First-principles data

Q: What does TASK give for a neutral missing W atom (VW) in francium lithium tungsten oxide FrLiWO4 (space group I-4, no. 82) (28-atom supercell) (remark: doubtful: the cell's symmetry or starting geometry may have kept it from a lower structure)?
A: The total spin magnetic moment of the cell is 5.996 μ_B and the highest spin magnetic moment among all atomic sites is 1.321 μ_B.

Task: estimate the r²SCAN+rVV10 result for a neutral missing S atom (VS) (next to 3 Ti) in hafnium titanium sulfide HfTiS4 (space group P21/m, no. 11) (36-atom supercell).
Answer: total spin magnetic moment of the cell 1.999 μ_B and highest spin magnetic moment among all atomic sites 0.510 μ_B

Q: What does r²SCAN+D3(BJ)-ATM give for a Ge-on-P substitution (GeP) in P2S5 (space group C2/c, no. 15) (substitution level 1/8)?
A: The total spin magnetic moment of the cell is 1 μ_B and the highest spin magnetic moment among all atomic sites is 0.365 μ_B.

Task: estimate the LDA+U result for a N-on-O substitution (NO) in calcium copper tin oxide CaCu3Sn4O12 (space group Im-3, no. 204) (substitution level 1/24).
Answer: total spin magnetic moment of the cell 5 μ_B and highest spin magnetic moment among all atomic sites 0.635 μ_B